{"compound": "WMo₃(010) slab", "space_group": "Immm, #71", "system": "8.9 Å thick", "method": "EAM (force field)", "surface energy [J/m²]": 2.28}
{"compound": "antifluorite Mg2Sn", "space_group": "Fm-3m", "system": "(110) surface, 14.3 Å film", "method": "PBE+D3(BJ)", "remark": "doubtful: it includes the strain energy of another functional's geometry", "surface energy [J/m²]": 0.82}
{"compound": "NiRhCuAl(110) slab", "space_group": "Pmm2, #25", "system": "8.6 Å thick", "method": "PBE", "remark": "doubtful: it includes the strain energy of another functional's geometry", "surface energy [J/m²]": 1.29}
{"compound": "bcc wolfram(110) slab", "system": "6.7 Å thick", "method": "PBE", "remark": "doubtful: it includes the strain energy of another functional's geometry", "surface energy [J/m²]": 3.40, "measured": "W (Im-3m): mean surface energy 2.8 J/m² (solid-vapor surface)"}
{"compound": "body-centered cubic vanadium metal(110) slab", "system": "10.6 Å thick", "method": "PET-MAD-S 1.6 (machine-learned potential)", "surface energy [J/m²]": 2.62, "measured": "V (bcc, Im-3m): mean surface energy 2.5 J/m²"}
{"compound": "AgAl5", "space_group": "C2/m", "system": "(100) surface, 21.0 Å film", "method": "WC", "remark": "doubtful: it includes the strain energy of another functional's geometry", "surface energy [J/m²]": 0.92}
{"compound": "hexagonal cadmium(II) telluride(11-20) slab", "system": "9.2 Å thick", "method": "SCAN", "remark": "doubtful: it includes the strain energy of another functional's geometry", "surface energy [J/m²]": 0.24}
{"compound": "zinc-blende aluminum monophosphide(110) slab", "space_group": "F-43m, #216", "system": "9.7 Å thick", "method": "PBE", "surface energy [J/m²]": 0.90}
{"compound": "Cs₂GeI₆(111) slab", "space_group": "Fm-3m, #225", "system": "13.1 Å thick", "method": "PBE", "remark": "doubtful: it includes the strain energy of another functional's geometry", "surface energy [J/m²]": 0.03}
{"compound": "FeCo₂Ni₄(11-20) slab", "space_group": "R-3m, #166", "system": "6.1 Å thick", "method": "EAM (force field)", "surface energy [J/m²]": 2.08}
{"compound": "rock-salt nickel monohydride(110) slab", "system": "6.5 Å thick", "method": "PBEsol", "surface energy [J/m²]": 2.01}
{"compound": "Si₃As₃N(0001) slab", "space_group": "P6₃/m, #176", "system": "7.7 Å thick", "method": "r2SCAN", "surface energy [J/m²]": 0.47}